{"formula": "YScGaN3", "sg": "Cm", "xc": "GGA-PBE", "direction-averaged hole mass mh (harmonic mean) [m_0]": 0.365}